Compound, Space group, Case, Functional, Remark, Result
cristobalite-type BPO4, I-4, at 4 GPa, GGA-PBEsol, without LO-TO splitting, highest zone-center phonon frequency 1090 cm⁻¹
Ag2HgBr2I2, P1, -, GGA-PBEsol, -, transverse speed of sound in a polycrystal 0.928 km/s; elastic Debye temperature 96.39 K